Compound  Space group  Functional  εs  observed
ZnMg2As2  P3m1  r²SCAN  26.1  -
BaGa4Sb2O12  I4/m  r²SCAN  13.6  -
Ba2CrWO6  I4/mmm  r2SCAN+U and HSE06  24.1  -
Ga5As3S3  Pmm2  r²SCAN  11.1  -
epsilon-VO5P  Cc  r²SCAN  12.2  -
CaInMo2O8  I-4  r2SCAN+U and HSE06  17.4  -
Sr3GeO  Imma  r2SCAN and r2SCAN+rVV10  28.2  -
NbO2  I41/a  r²SCAN  28.0  NbO2 (low-temperature tetragonal, I41/a): static permittivity 17.5 (along c, 298 K, IR reflectance oscillator fit)